germanium, Zn on a lattice site (Zn_{Ge}), 1×10²⁰ cm⁻³ of defects in the -2 charge state, neglecting phonon-carrier scattering
functional: HSE06 (partly with r²SCAN force constants) + T-matrix and Boltzmann transport
remark: the same calculation in r2SCAN missed its lab check on dopants that give free carriers
mean defect-induced phonon scattering rate at 0.5 THz: 0.025 ns⁻¹
mean defect-induced phonon scattering rate at 1 THz: 0.45 ns⁻¹
mean defect-induced phonon scattering rate at 1.5 THz: 3.3 ns⁻¹
mean defect-induced phonon scattering rate at 2 THz: 45 ns⁻¹
mean defect-induced phonon scattering rate at 3 THz: 37 ns⁻¹
mean defect-induced phonon scattering rate at 4 THz: 9.8 ns⁻¹